When a 2D sheet of HfTiSe2Te2 (uniaxial strain εxx = +1%, x ∥ shortest lattice vector) is calculated with GGA-PBEsol (remark: doubtful), the work function is 4.93 eV.
When Mg4GeSiO8 [P3m1, trigonal] (ε_[0001] = -0.8%, uniaxial) is calculated with r²SCAN (remark: doubtful: the differences between the cells may be largely numerical noise or rounding), the electron effective mass is 0.44 m_e.